First-principles data

- tetragonal LiFe2CrV2O8 (P4_32_12, #96): r2SCAN+U spin-induced phonon frequency shift at the Gamma point 46 cm^-1, minimum zone-centre optical phonon frequency over the two magnetic orderings 127 cm^-1